DFT results

| Crystal | Space group | Method | Remark | Result |
|---|---|---|---|---|
| PuSb | P4/mmm | r²SCAN+rVV10 | - | electronic density of states N(EF) with SO coupling 1.49 per eV per atom |
| MgAgAu4Al2 | R-3m | r2SCAN | - | electronic density of states N(EF) with SO coupling 0.26 per eV per atom |
| Co3AuSb12 | R-3 | r²SCAN+rVV10 | - | electronic density of states N(EF) with SO coupling 0.44 per eV per atom |
| PtGe2 | P21/c | r2SCAN | - | electronic density of states N(EF) with SO coupling 0.41 per eV per atom |
| Ba8Pd3Pt | R-3m | r²SCAN+rVV10 | - | electronic density of states N(EF) with SO coupling 0.44 per eV per atom |
| Ta3Fe8Al | P3m1 | r2SCAN | - | electronic density of states N(EF) with SO coupling 0.58 per eV per atom; cohesive energy including spin-orbit coupling 5.36 eV/atom |
| Pt2AuIn2 | P4/mbm | r2SCAN | - | electronic density of states N(EF) with SO coupling 0.34 per eV per atom |
| Hf2CoIr | P4/mmm | r2SCAN | - | electronic density of states N(EF) with SO coupling 0.49 per eV per atom; cohesive energy including spin-orbit coupling 6.48 eV/atom |
| SrTl3 | Pm-3m | r2SCAN | - | electronic density of states N(EF) with SO coupling 0.34 per eV per atom |
| Rh2Pt2Cu | C2/m | r2SCAN | - | electronic density of states N(EF) with SO coupling 1.24 per eV per atom; cohesive energy including spin-orbit coupling 4.99 eV/atom |
| Te | R-3m | r²SCAN+rVV10 | - | electronic density of states N(EF) with SO coupling 0.54 per eV per atom |
| Ca2BiSb | R3m | r²SCAN+rVV10 | - | electronic density of states N(EF) with SO coupling 0.12 per eV per atom |
| Au14SnAs | Amm2 | r2SCAN | - | electronic density of states N(EF) with SO coupling 0.29 per eV per atom |
| Mg8Ir2In | C2/m | r2SCAN | - | electronic density of states N(EF) with SO coupling 0.32 per eV per atom |
| LaPtCu4 | P-6m2 | r2SCAN | - | electronic density of states N(EF) with SO coupling 0.43 per eV per atom; cohesive energy including spin-orbit coupling 4.47 eV/atom |
| FeIr3Zn2 | Cmmm | r2SCAN | - | electronic density of states N(EF) with SO coupling 0.36 per eV per atom; cohesive energy including spin-orbit coupling 4.65 eV/atom |
| BaIr2Si2 | P21/c | r2SCAN | - | electronic density of states N(EF) with SO coupling 0.30 per eV per atom |
| Sc3MgHf | P21/m | r2SCAN | - | electronic density of states N(EF) with SO coupling 1.02 per eV per atom; cohesive energy including spin-orbit coupling 3.91 eV/atom |
| TaRh2Pt6 | P42/mnm | r2SCAN | - | electronic density of states N(EF) with SO coupling 0.93 per eV per atom; cohesive energy including spin-orbit coupling 5.86 eV/atom |
| Mn4Pd5Pt4 | I4/m | r2SCAN | - | electronic density of states N(EF) with SO coupling 0.62 per eV per atom |
| Zr5TaZn4 | P4/mmm | r2SCAN | - | electronic density of states N(EF) with SO coupling 0.56 per eV per atom; cohesive energy including spin-orbit coupling 4.35 eV/atom |
| SrSnSe2F | P4/nmm | r2SCAN | - | electronic density of states N(EF) with SO coupling 0.14 per eV per atom |
| Mg3NiAu4 | P4/mmm | r2SCAN | - | electronic density of states N(EF) with SO coupling 0.40 per eV per atom |
| Ca3LaPt8 | R3m | r2SCAN | - | electronic density of states N(EF) with SO coupling 0.85 per eV per atom; cohesive energy including spin-orbit coupling 5.31 eV/atom |
| CoPt12Zn3 | P4/mmm | r2SCAN | - | electronic density of states N(EF) with SO coupling 0.84 per eV per atom; cohesive energy including spin-orbit coupling 4.71 eV/atom |
| Bi2CuHfS5 | Cmc21 | r²SCAN+rVV10 | - | electronic density of states N(EF) with SO coupling 0.20 per eV per atom |
| Ba2NdIrO6 | Fm-3m | r2SCAN | 4f levels left out | electronic density of states N(EF) with SO coupling 0.35 per eV per atom |
| Ti2PdAu | P4/mmm | r2SCAN | - | electronic density of states N(EF) with SO coupling 0.80 per eV per atom |
| MnPt4Zn5 | Pmma | r2SCAN | - | electronic density of states N(EF) with SO coupling 0.34 per eV per atom; cohesive energy including spin-orbit coupling 3.59 eV/atom |
| Gd5Pb3 | P63/mcm | r2SCAN | - | electronic density of states N(EF) with SO coupling 0.33 per eV per atom |
| V2Rh3Ir3 | P-6m2 | r2SCAN | - | electronic density of states N(EF) with SO coupling 0.45 per eV per atom; cohesive energy including spin-orbit coupling 6.02 eV/atom |
| UNpNiOs | F-43m | r2SCAN | - | electronic density of states N(EF) with SO coupling 0.60 per eV per atom |